DFT results

Q: What does r2SCAN+rVV10 give for tetragonal La$_{4}$Ni$_{3}$Sb$_{8}$ (No. 115)?
A: The Ni–Sb nearest-neighbor distance is 2.49 Å, the shortest Sb–Sb bond length is 3.11 Å and the La–Ni nearest-neighbor distance is 3.21 Å.

Task: estimate the r2SCAN result for trigonal K$_{3}$Y(PO$_{4}$)$_{2}$ (No. 164).
Answer: P–O nearest-neighbor distance 1.50 Å, Y–O nearest-neighbor distance 2.23 Å and K–O nearest-neighbor distance 2.54 Å

Q: What does r2SCAN give for Fe5Al4 (I4/mmm)?
A: The Fe–Al nearest-neighbor distance is 2.51 Å and the shortest Fe–Fe bond length is 2.54 Å.

Q: What does r2SCAN give for Sc2Zn2Al (Immm)?
A: The shortest Zn–Zn bond length is 2.43 Å, the Zn–Al nearest-neighbor distance is 2.52 Å and the Sc–Zn nearest-neighbor distance is 2.90 Å.

Task: estimate the r2SCAN result for tetragonal Ca$_{2}$YCu (No. 99).
Answer: Y–Cu nearest-neighbor distance 2.92 Å, Ca–Cu nearest-neighbor distance 3.18 Å and shortest Ca–Ca bond length 3.59 Å

Task: estimate the r2SCAN result for monoclinic La$_{3}$Cu$_{2}$Si$_{4}$ (No. 12).
Answer: Cu–Si nearest-neighbor distance 2.34 Å, La–Cu nearest-neighbor distance 3.17 Å and La–Si nearest-neighbor distance 3.21 Å

Task: estimate the r2SCAN result for tetragonal Ta$_{5}$W$_{4}$ (No. 139).
Answer: shortest W–W bond length 2.75 Å and shortest Ta–Ta bond length 2.80 Å

Task: estimate the r2SCAN+U result for tetragonal K$_{4}$ScPu$_{3}$O$_{12}$ (No. 87).
Answer: Pu–O nearest-neighbor distance 2.01 Å, Sc–O nearest-neighbor distance 2.12 Å and K–O nearest-neighbor distance 2.94 Å

Q: What does r2SCAN+rVV10 give for triclinic C$_{12}$H$_{14}$MgN$_{4}$O$_{10}$ (No. 2)?
A: The O–H nearest-neighbor distance is 0.97 Å, the N–H nearest-neighbor distance is 1.03 Å, the C–H nearest-neighbor distance is 1.09 Å, the C–O nearest-neighbor distance is 1.25 Å, the C–N nearest-neighbor distance is 1.33 Å and the Mg–O nearest-neighbor distance is 1.99 Å.

Task: estimate the r2SCAN result for CuP4I (P21).
Answer: Cu–P nearest-neighbor distance 2.19 Å, shortest P–P bond length 2.19 Å and Cu–I nearest-neighbor distance 2.56 Å

Task: estimate the r2SCAN+rVV10 result for cubic Ca$_{6}$In$_{2}$NSe (No. 225).
Answer: Ca–N nearest-neighbor distance 2.39 Å, Ca–Se nearest-neighbor distance 2.79 Å and Ca–In nearest-neighbor distance 3.67 Å

Q: What does r2SCAN+rVV10 give for LiPtBr4 (P21/c)?
A: The Pt–Br nearest-neighbor distance is 2.48 Å and the Li–Br nearest-neighbor distance is 2.66 Å.

Q: What does r2SCAN give for monoclinic InGa$_{2}$Al$_{2}$ (No. 12)?
A: The shortest Ga–Ga bond length is 2.48 Å, the Ga–Al nearest-neighbor distance is 2.61 Å and the In–Ga nearest-neighbor distance is 2.92 Å.

Task: estimate the r2SCAN result for monoclinic Ca$_{2}$Cu$_{7}$Zn$_{3}$ (No. 10).
Answer: shortest Cu–Cu bond length 2.49 Å, Cu–Zn nearest-neighbor distance 2.51 Å and Ca–Cu nearest-neighbor distance 2.92 Å

Q: What does r2SCAN give for monoclinic Y$_{5}$In (No. 8)?
A: The Y–In nearest-neighbor distance is 3.24 Å and the shortest Y–Y bond length is 3.36 Å.

Q: What does r2SCAN+rVV10 give for triclinic C$_{16}$H$_{18}$Cu$_{3}$N$_{2}$O$_{18}$P$_{4}$ (No. 2)?
A: The H–O nearest-neighbor distance is 0.98 Å, the N–H nearest-neighbor distance is 1.04 Å, the H–C nearest-neighbor distance is 1.08 Å, the C–O nearest-neighbor distance is 1.25 Å, the shortest C–C bond length is 1.38 Å and the P–O nearest-neighbor distance is 1.51 Å.

Q: What does r2SCAN give for tetragonal La$_{2}$Au$_{4}$Sn$_{3}$Ge (No. 115)?
A: The Au–Sn nearest-neighbor distance is 2.64 Å, the Au–Ge nearest-neighbor distance is 2.69 Å and the La–Sn nearest-neighbor distance is 3.54 Å.

Q: What does r2SCAN+rVV10 give for orthorhombic titanyl fluoride (TiOF$_{2}$) (No. 20)?
A: The Ti–O nearest-neighbor distance is 1.78 Å and the Ti–F nearest-neighbor distance is 1.89 Å.

Task: estimate the r2SCAN+U+rVV10 result for Pb2CuCl6 (P21/c).
Answer: Cu–Cl nearest-neighbor distance 2.29 Å and Pb–Cl nearest-neighbor distance 2.85 Å

Q: What does r2SCAN+U give for tetragonal Cs$_{2}$PuO$_{4}$ (No. 139)?
A: The Pu–O nearest-neighbor distance is 1.87 Å and the Cs–O nearest-neighbor distance is 3.14 Å.

Task: estimate the r2SCAN result for orthorhombic Ca$_{5}$Pt (No. 62).
Answer: Ca–Pt nearest-neighbor distance 2.87 Å

Q: What does r2SCAN give for tetragonal NaNbO3 (P4/mbm)?
A: The Nb–O nearest-neighbor distance is 1.98 Å and the Na–O nearest-neighbor distance is 2.50 Å.

Task: estimate the r2SCAN result for monoclinic ScHf$_{3}$Si$_{4}$ (No. 6).
Answer: shortest Si–Si bond length 2.43 Å, Hf–Si nearest-neighbor distance 2.69 Å and Sc–Si nearest-neighbor distance 2.71 Å

Q: What does r2SCAN give for orthorhombic Ti$_{2}$TaPt$_{5}$ (No. 72)?
A: The Ta–Pt nearest-neighbor distance is 2.66 Å and the Ti–Pt nearest-neighbor distance is 2.66 Å.

Q: What does r2SCAN give for La4Pd3Zn (Pmm2)?
A: The Pd–Zn nearest-neighbor distance is 2.84 Å, the La–Pd nearest-neighbor distance is 3.03 Å and the shortest Pd–Pd bond length is 3.03 Å.

Task: estimate the r2SCAN+U+rVV10 result for Cu3PdBr8 (C2/m).
Answer: Cu–Br nearest-neighbor distance 2.42 Å and Pd–Br nearest-neighbor distance 2.44 Å

Task: estimate the r2SCAN+rVV10 result for monoclinic Cs$_{2}$Tl$_{3}$InI$_{6}$ (No. 12).
Answer: Tl–I nearest-neighbor distance 3.45 Å, In–I nearest-neighbor distance 3.50 Å and Cs–I nearest-neighbor distance 3.72 Å

Task: estimate the r2SCAN result for Ag5Au4Sb (P-1).
Answer: Ag–Au nearest-neighbor distance 2.88 Å, shortest Ag–Ag bond length 2.92 Å and Au–Sb nearest-neighbor distance 2.95 Å

Task: estimate the r2SCAN result for Mn5P4 (I4/m).
Answer: Mn–P nearest-neighbor distance 2.34 Å

Q: What does r2SCAN+rVV10 give for rhombohedral Li$_{3}$Tl$_{3}$ZnBr$_{8}$ (No. 166)?
A: The Zn–Br nearest-neighbor distance is 2.65 Å, the Li–Br nearest-neighbor distance is 2.73 Å and the Tl–Br nearest-neighbor distance is 3.27 Å.

Task: estimate the r2SCAN+U result for KFeBP2O8(OH) (P21/c, monoclinic).
Answer: H–O nearest-neighbor distance 0.96 Å, B–O nearest-neighbor distance 1.46 Å, P–O nearest-neighbor distance 1.52 Å, Fe–O nearest-neighbor distance 1.97 Å and K–O nearest-neighbor distance 2.75 Å

Task: estimate the r2SCAN result for Ti2Sn (P63/mmc).
Answer: Ti–Sn nearest-neighbor distance 2.73 Å and shortest Ti–Ti bond length 2.81 Å